DFT results

* N on Si's site near the interface of SiO2 on Si0.75Ge0.25(001) strained to Si, 3.8 Å into the Si0.75Ge0.25 from interface 1: TASK (remark: one site in one model; the same calculation in HSE06 missed its lab check) (0/-1) charge transition level above the VBM of Si₀.₇₅Ge₀.₂₅ 0.26 eV
* Si vacancy near the interface of HfO₂/SiO₂ on Si₀.₇₅Ge₀.₂₅(001) pseudomorphically strained to Si, 3.1 Å into the Si0.75Ge0.25 from interface 1, the upper (001) face of Si0.75Ge0.25 against SiO2: HISS (remark: one site in one model; a metastable level in HSE06; the defect moves or rebonds away from this site; a nearby site is lower; a lower state of another sort isn't counted; the same calculation in HSE06 missed its lab check) (-1/-2) charge transition level above the VBM of Si₀.₇₅Ge₀.₂₅ 0.78 eV